When Al7 As6 B2 In1 N4 [Pm, no. 6] is calculated with HSE06 (remark: doubtful: it includes the strain energy of another functional's geometry), the excess enthalpy over a mechanical mixture of R3m In4BN2As3 and R3m Al4BN2As3 is 9.746 meV atom⁻¹.